rev-vdW-DF2 predicts that adsorbed AlH(CH<sub>3</sub>)<sub>2</sub> on IrAl(110) (mixed Al/Ir termination, CH<sub>3</sub> precoverage 7.8 nm⁻²) (simulation cell of 1.02 nm² in the surface plane) (remark: an adsorbed state may be short-lived) has a net atoms-in-molecules (AIM) charge of the adsorbate of 0.01 e, a work-function difference between the surface with and without the adsorbate of 0.26 eV and a highest-frequency harmonic mode of the adsorbate of 3001 1/cm.
rev-vdW-DF2 predicts that Al(N(CH3)2)(dmap) adsorbed on Al/Cu-terminated η2-CuAl(001) (axes b < c < a) (dmap: 1-dimethylamino-2-propoxide) has a net atoms-in-molecules (AIM) charge of the adsorbate of -0.75 e, an adsorption-induced work function shift Δφ for a surface area of 1.48 nm² per adsorbate of -1.62 eV and a highest-frequency harmonic mode of the adsorbate of 3046 1/cm.
r²SCAN+rVV10 predicts that atomic N adsorbed on clean Re(0001) (adsorbate density 0.95 nm^-2) has a net QTAIM charge of the adsorbate of -1.17 e, a ΔΦ<sub>ads</sub> of 0.03 eV and an adsorbate spin magnetic moment from Hirshfeld partitioning (absolute value) of 0.00 μ_B.
rev-vdW-DF2 predicts that N2 adsorbed on Ru(0001) precovered with 0.6 cymene per nm² (1.59 nm² cell, cymene: p-cymene) has a net atoms-in-molecules (AIM) charge of the adsorbate of -0.29 e, a work-function difference between the surface with and without the adsorbate of 0.09 eV and a highest-frequency harmonic mode of the adsorbate of 2094 1/cm.
rev-vdW-DF2 predicts that RuCl(CO)3 adsorbed on Al/Ru-terminated RuAl(110) has a net atoms-in-molecules (AIM) charge of the adsorbate of -2.52 e, an adsorption-induced work function shift Δφ for a surface area of 1.01 nm² per adsorbate of 0.55 eV and a highest-frequency harmonic mode of the adsorbate of 1504 1/cm.
rev-vdW-DF2 predicts that Si3H8 adsorbed on Si-terminated CoSi2(111) precovered with 2.7 Me-amd per nm² (1.49 nm² cell, Me-amd: N,N'-dimethylacetamidinate) (remark: the layer has a lower arrangement that the search missed) has a net atoms-in-molecules (AIM) charge of the adsorbate of 0.00 e, a work-function difference between the surface with and without the adsorbate of 0.24 eV and a highest-frequency harmonic mode of the adsorbate of 2153 1/cm.
rev-vdW-DF2 predicts that SiH<sub>2</sub>I<sub>2</sub>* on Si-terminated RhSi(011) (MnP prototype, b < a < c) at a preadsorbed Si coverage of 12.6 nm⁻² (simulation cell of 1.58 nm² in the surface plane) (remark: the search may have missed a lower arrangement of the layer) has a net atoms-in-molecules (AIM) charge of the adsorbate of -0.01 e, a work-function difference between the surface with and without the adsorbate of -0.20 eV and a highest-frequency harmonic mode of the adsorbate of 2186 1/cm.
r²SCAN+rVV10 predicts that aniline adsorbed on bare amorphous HfO2 (undissociated, 0.84 molecules/nm²) (remark: one small patch, and a learned potential made the glass) has a net QTAIM charge of the adsorbate of 0.09 e and an adsorption-induced vacuum level shift of -0.58 eV.
r²SCAN+rVV10 predicts that SiH2(NHtBu)2 adsorbed on a free monolayer of WS2 (undissociated, 0.72 molecules/nm²) has a net QTAIM charge of the adsorbate of 0.01 e and an adsorption-induced vacuum level shift of -0.15 eV.
rev-vdW-DF2 predicts that W(cyclo[CCHCHCHCHCH]) adsorbed on Si-terminated tetragonal WSi2(112) precovered with 14.5 Si per nm² (1.24 nm² cell) (remark: the surface itself rearranges; the layer rearranges into a higher form than its reference, and a lower one may exist; the search may have missed a lower arrangement of the layer) has a net atoms-in-molecules (AIM) charge of the adsorbate of -0.34 e, a work-function difference between the surface with and without the adsorbate of -0.69 eV and a highest-frequency harmonic mode of the adsorbate of 3108 1/cm.
rev-vdW-DF2 gives cyclo[CCHCHCHCHCH] adsorbed on Ru/Si-terminated CsCl-type RuSi(110) precovered with 14.4 Si per nm² (simulation cell of 0.97 nm² in the surface plane) (remark: the surface itself rearranges) a net atoms-in-molecules (AIM) charge of the adsorbate of -0.68 e, a work-function difference between the surface with and without the adsorbate of -0.24 eV and a highest-frequency harmonic mode of the adsorbate of 3098 1/cm.
rev-vdW-DF2 gives H* on Mo(321) with 16.2 pre-adsorbed B* per nm² (simulation cell of 1.11 nm² in the surface plane) (remark: the search may have missed a lower arrangement of the layer) a net atoms-in-molecules (AIM) charge of the adsorbate of -0.42 e, a work-function difference between the surface with and without the adsorbate of -0.01 eV and a highest-frequency harmonic mode of the adsorbate of 1152 1/cm.
rev-vdW-DF2 gives an adsorbed H atom on the Si-terminated NbSi<sub>2</sub>(10-12) surface precovered with 3.9 SiCl/nm² (simulation cell of 1.53 nm² in the surface plane) a net atoms-in-molecules (AIM) charge of the adsorbate of -0.55 e, a work-function difference between the surface with and without the adsorbate of -0.01 eV and a highest-frequency harmonic mode of the adsorbate of 1345 1/cm.
rev-vdW-DF2 predicts that Zr(cyclo[CCHCHCHCH])(CH3)2Cp adsorbed on Al-terminated D023-ZrAl3(110) has a net atoms-in-molecules (AIM) charge of the adsorbate of -0.95 e, an adsorption-induced work function shift Δφ for a surface area of 2.45 nm² per adsorbate of -0.23 eV and a highest-frequency harmonic mode of the adsorbate of 3156 1/cm.
r²SCAN+rVV10 gives BCl<sub>3</sub> adsorbed on fluorinated rutile GeO<sub>2</sub>(110) with 5.6 terminal and 5.6 bridging F per nm² (undissociated, 0.93 molecules/nm²) (remark: at best metastable, as a reacted form is lower in r2SCAN+rVV10) a net QTAIM charge of the adsorbate of 0.03 e and an adsorption-induced vacuum level shift of -0.03 eV.
rev-vdW-DF2 gives adsorbed cyclo[C(CH<sub>3</sub>)(SiH<sub>2</sub>)CHCHCHCH] on Si-terminated ZrSi<sub>2</sub>(021) (lattice setting c < a < b) a net atoms-in-molecules (AIM) charge of the adsorbate of -1.01 e, an adsorption-induced work function shift Δφ for a surface area of 0.92 nm² per adsorbate of -0.98 eV and a highest-frequency harmonic mode of the adsorbate of 3114 1/cm.
rev-vdW-DF2 predicts that MoF<sub>6</sub> on Si-terminated Mo<sub>3</sub>Si(110) with 14.8 F atoms per nm² preadsorbed (simulation cell of 1.35 nm² in the surface plane) (remark: the surface itself rearranges; the layer has a lower arrangement that the search missed; may include a further rebuilding of the surface) has a net atoms-in-molecules (AIM) charge of the adsorbate of -0.37 e, a work-function difference between the surface with and without the adsorbate of 0.31 eV and a highest-frequency harmonic mode of the adsorbate of 711 1/cm.
rev-vdW-DF2 predicts that the CH<sub>3</sub>CHCHC adsorbate on Rh(100) has a net atoms-in-molecules (AIM) charge of the adsorbate of -0.35 e, an adsorption-induced work function shift Δφ for a surface area of 1.16 nm² per adsorbate of -0.55 eV and a highest-frequency harmonic mode of the adsorbate of 3017 1/cm.
r²SCAN+rVV10 predicts that SiMe3Cl adsorbed on fluorinated anatase TiO2(001), with 4.7 terminal F per nm² (undissociated, 0.78 molecules/nm²) (remark: the real surface's reconstruction is left out; at best metastable, as a reacted form is lower in r2SCAN+rVV10) has a net QTAIM charge of the adsorbate of 0.10 e and an adsorption-induced vacuum level shift of -1.16 eV.
rev-vdW-DF2 predicts that CHCHNH<sub>2</sub>/NiSi(010) (Ni/Si-terminated, axis convention b < a < c) has a net atoms-in-molecules (AIM) charge of the adsorbate of -1.59 e, an adsorption-induced work function shift Δφ for a surface area of 1.16 nm² per adsorbate of -0.79 eV and a highest-frequency harmonic mode of the adsorbate of 3341 1/cm.